| compound | symmetry | method | remark | highest optical phonon frequency at Γ [cm-1] |
|---|---|---|---|---|
| CoB2 | Pmmn | GGA-PBEsol | without LO-TO splitting | 762 |